chalcopyrite cadmium germanium diphosphide(1 0 2) surface by r²SCAN -> surface formation energy 0.74 J/m^2
monoclinic AgZnGaS3(3 1 -1) surface (space group Cm) by r2SCAN+rVV10 -> surface formation energy 0.69 J/m^2
monoclinic Hf2Ti2N3(1 0 1) surface (space group C2/m) by r²SCAN -> surface formation energy 1.96 J/m^2
tetragonal Hf2Co(3 3 2) surface (space group I4/mcm) by r²SCAN -> surface formation energy 2.17 J/m^2